Calculated properties

monoclinic Sb$_6$SeTe$_8$ in Cm
functional: r²SCAN+D3(BJ)
E$_{form}$: -0.14 eV/atom

tetragonal NiCuAl$_2$ in P4/mmm
functional: r²SCAN
E$_{form}$: -0.47 eV/atom